DFT results

| compound | space group | method | volume per atom [Å3/atom] |
|---|---|---|---|
| HfAgGa | P-6m2 | DFT (LDA) | 17 |